With r²SCAN, we obtain for a Ga atom (bonded to 4 O; 3.30 Å from the defect) at an O vacancy holding one H (charge -1; as H on metal; the missing O was bonded to 1 In, 1 Ga and 2 Zn; nearest metals Zn at 1.6 Å, Zn at 1.9 Å, Ga at 2.2 Å, In at 2.6 Å and Ga at 3.0 Å) in a-InGaZnO4 cooled at a rate of 3 × 10¹² K/s (remark: not checked against measurements; a learned potential made the glass; metals trap two of the electrons, and in HSE06 such forms are almost never as stable as charge +1; without the cell's charged background, about 0.2 eV higher per unit of positive charge; with the core hole its sign may differ) a Ga 1s binding energy shift in the initial-state approximation, relative to the Ga mean in the pristine film of -0.16 eV and an initial-state chemical shift of the Ga 1s XPS binding energy from the same atom's defect-free value of 0.03 eV.